second transition state in the aqueous cleavage of the Si-O bond of Si(CH2Cl)(CH3)2-OSiH3 (a cluster model of a silylated oxide or low-k film) by HF, 3 further explicit waters, etchant at 1 mol/L, associative path; at this point: Si-O breaks and 2 H transfers
functional: B3LYP-D4/C-PCM
Si-O distance (bond to the leaving group): 1.838 Å
magnitude of the imaginary frequency: 584 cm-1

first intermediate in the aqueous cleavage of the Si-O bond of Si(OH)F2-OH by F⁻ with NH4⁺, 3 further explicit waters, etchant at 1 mol/L, its parts already together, associative path; at this point: adduct
functional: B3LYP-D4/C-PCM
Si-O distance (bond to the leaving group): 1.677 Å

the second intermediate in the aqueous cleavage of the Si-O bond of Si(C6H5)(OH)2-OSiH3 (a cluster model of a low-k film or a silane's monolayer) by H3PO4, 3 further explicit waters, etchant at 1 mol/L, associative path; at this point: adduct
functional: B3LYP-D4/C-PCM
Si-O distance (bond to the leaving group): 1.959 Å

TS1 structure on the aqueous-phase pathway for Si–O scission of SiF3-OSi(OH)3 (a molecular model of SiO2) by the OH⁻ anion, no further explicit waters, etchant at 1 mol/L, associative path; at this point: Si-O forms and H transfer
functional: B3LYP-D4/C-PCM
Si-O distance (bond to the leaving group): 1.578 Å
magnitude of the imaginary frequency: 89 cm-1
Si-O distance (forming bond): 2.585 Å
angle between the forming bond and the bond to the leaving group: 82 degrees

intermediate in the aqueous cleavage of the Si-O bond of Si(CH3)2-O in the ring Si(CH3)2O(SiH2O) (a cluster model of a low-k organosilicate) by HF2⁻, 3 further explicit waters, etchant at 1 mol/L, associative path; at this point: adduct
functional: B3LYP-D4/C-PCM
Si-O distance (bond to the leaving group): 1.746 Å
Si-F distance (new bond): 1.794 Å
angle between the new bond and the bond to the leaving group: 87 degrees

the transition state of the gas-phase ligand exchange Pt(acac)2 + SiCl4 → Pt(acac)Cl + SiCl3OC(CH3)(CHC(CH3)(O)), singlet path, step 1 of 2; acac: acetylacetonate
functional: ωB97X-D3(BJ)
Si-O distance (bond that the reaction forms): 1.86 Å
Si-O Mayer bond order (bond that the reaction forms): 0.66

second intermediate in the aqueous cleavage of the Si-O bond of Si-OH at a corner of the cage Si4O6, whose other corners bear H (a cluster model of SiO2) by water, 3 further explicit waters, in pure water, associative path; at this point: adduct
functional: B3LYP-D4/C-PCM
Si-O distance (bond to the leaving group): 1.772 Å

the first intermediate in the aqueous cleavage of the Si-O bond of SiF3-OAl(OH)3⁻ (a cluster model of a silicate of Al) by OH⁻, 3 further explicit waters, etchant at 1 mol/L, associative path; at this point: adduct
functional: B3LYP-D4/C-PCM
remark: continuum solvation is poor at so high a charge
Si-O distance (bond to the leaving group): 1.605 Å

third transition state in the aqueous cleavage of the Si-O bond of Si(NH2)3-OSiH3 (a cluster model of silicon oxynitride) by H2F3⁻, 3 further explicit waters, etchant at 1 mol/L, associative path; at this point: Si-O forms and H transfer
functional: B3LYP-D4/C-PCM
Si-O distance (bond to the leaving group): 1.685 Å
magnitude of the imaginary frequency: 74 cm-1
Si-O distance (forming bond): 2.644 Å
angle between the forming bond and the bond to the leaving group: 172 degrees

third transition state in the aqueous cleavage of the Si-O bond of Si(OH)3-OB(OH)3⁻ (a cluster model of borosilicate glass) by H3PO4 with H3O⁺, 3 further explicit waters, etchant at 1 mol/L, its parts already together, associative path; at this point: Si-O breaks
functional: B3LYP-D4/C-PCM
Si-O distance (bond to the leaving group): 2.192 Å
magnitude of the imaginary frequency: 103 cm-1

the third intermediate in the aqueous cleavage of the Si-N bond of Si(NH2)3-N(CH3)SiH3 (a cluster model of SiCN) by HF with H3O⁺, 3 further explicit waters, etchant at 1 mol/L, its parts already together, associative path; at this point: adduct
functional: B3LYP-D4/C-PCM
Si-O distance (new bond): 1.637 Å
angle between the new bond and the bond to the leaving group: 124 degrees

second transition state in the aqueous cleavage of the Si-O bond of Si(CF3)(OH)2-OSiH3 (a cluster model of a low-k film or a silane's monolayer) by water, 3 further explicit waters, in pure water, associative path; at this point: H transfer
functional: B3LYP-D4/C-PCM
Si-O distance (bond to the leaving group): 1.662 Å
magnitude of the imaginary frequency: 441 cm-1

intermediate 3 for the HF-mediated scission of the Si–O bond in SiF3–OSi(OH)3 (model cluster for SiO2) in water, 4 further explicit waters, etchant at 1 mol/L, associative path; at this point: adduct
functional: B3LYP-D4/C-PCM
Si-O distance (bond to the leaving group): 1.906 Å

first transition state, in aqueous solution, for Si-O bond cleavage in the low-k SiOCH model cluster Si(CH3)(OH)2-OSiH3 by HF, 6 further explicit waters, etchant at 1 mol/L, associative path; at this point: Si-F forms
functional: B3LYP-D4/C-PCM
Si-O distance (bond to the leaving group): 1.676 Å
magnitude of the imaginary frequency: 139 cm-1
Si-F distance (forming bond): 2.264 Å
angle between the forming bond and the bond to the leaving group: 171 degrees

gas-phase reaction Si(OCH3)3(CH2CH2CH3) + Si(OH)(OSiH3)3 → Si(OH)(OCH3)2(CH2CH2CH3) + Si(OCH3)(OSiH3)3, second reactant: a molecular model of a lone silanol; surface modeled: silica
functional: ωB97X-D3(BJ)
Si-O distance (new bond in the first product): 1.64 Å
Si-O Mayer bond order (new bond in the first product): 1.27
Hirshfeld charge on the Si in the first product: 0.51 e
Si-O distance (new bond in the second product): 1.62 Å
Si-O Mayer bond order (new bond in the second product): 1.24
Hirshfeld charge on the Si at the reaction site in the second product: 0.60 e

second intermediate in the aqueous cleavage of the Si-O bond of Si(OH)3-OH by H3PO4, 4 further explicit waters, etchant at 1 mol/L, associative path; at this point: adduct
functional: B3LYP-D4/C-PCM
Si-O distance (bond to the leaving group): 1.724 Å